With r2SCAN meta-GGA, we obtain for a Ga atom (neighbours O at 1.80, 1.84 and 1.93 Å; H at 1.65 Å; nearest metal Zn at 3.05 Å; 1.65 Å from the defect) at an O vacancy holding one H (charge +1; as H on metal; the missing O was bonded to 1 In, 1 Ga and 2 Zn; nearest metals Ga at 1.9 Å, Zn at 2.1 Å, Zn at 2.5 Å, In at 2.6 Å and Ga at 3.5 Å) in a-InGaZnO₄ (cooling rate 3 K/ps) (remark: such values missed their lab check; a learned potential made the glass) a quadrupole coupling C_Q of ⁷¹Ga of -16.0 MHz and a field-gradient asymmetry η of 0.17.